crystal & theory & remark & (0/−) level relative to the valence band maximum [eV] & (0/−) level's depth below the conduction band minimum [eV] & CTL (0/-1) w.r.t. vacuum [eV] \\
\hline
N_S point defect in suspended monolayer 1T-ZrS₂ & rev-vdW-DF2 & a shallow level, mostly set by the cell's size; depends on the cell's size; one charge is never the lowest in HSE06 (negative U); such values missed their lab check & 0.18 & 0.96 & -6.42 \\